Within DFT (r2SCAN), Al substituting for Ru at the Σ5 (210)[001] symmetric tilt grain boundary in CsCl-type RuAl (substituting for Ru 0.5 Å from the boundary plane, one antisite atom per 1.19 nm²) (remark: not checked against measurements) is found to have a bulk-to-segregation-site energy difference for the solute, substitutional in bulk RuAl as reference (negative = exothermic segregation) of 0.00 eV.